Al2NiHf6 in #40, (0 0 1) surface, spin-restricted | DFT (r2SCAN) | surface energy: 2.05 J/m²
CaSnO3 in R-3 | hybrid DFT (HSE06) | calculated least direct gap: 5.08 eV
CoFeB2 in #26, (1 0 2) surface | DFT (r2SCAN) | surface energy: 2.20 J/m²
Li4B2O5 in #29 | r2SCAN+rVV10 | calculated band gap: 4.87 eV